r²SCAN+rVV10 run on a free-standing (211) film of 5 cation layers cut from antipolar orthorhombic (Pbca) HfO2, indexed on a 10.0 × 5.2 × 5.0 Å cell, with 8 H2O taken up on each face per 89 Å² cell (remark: not checked against measurements) finished: surface stress f along the 7.25 Å cell axis (f > 0 for tension) = 0.76 N/m, transverse surface stress (90° to the 7.25 Å cell axis, tensile > 0) = 0.21 N/m, shear surface stress abs(f12) (axis 1 along the 7.25 Å lattice vector) = 0.06 N/m